Pt9ZnSn2 [P4/mmm, tetragonal] | r2SCAN | nearest neighbours (Pt–Pt) 2.75 Å | nearest neighbours (Pt–Zn) 2.75 Å | nearest neighbours (Pt–Sn) 2.82 Å
Tl2TeI2Cl4 [I4/m, tetragonal] | r²SCAN+rVV10 | nearest neighbours (Te–Cl) 2.55 Å | nearest neighbours (Te–I) 2.95 Å | nearest neighbours (Tl–Cl) 3.35 Å
ordered NbAs0.5P0.5 [Imm2, orthorhombic] | r2SCAN | nearest neighbours (Nb–P) 2.54 Å | nearest neighbours (Nb–As) 2.61 Å
Gd3Cu4Ge4 [Immm] | r2SCAN | nearest neighbours (Cu–Ge) 2.48 Å | nearest neighbours (Gd–Ge) 2.95 Å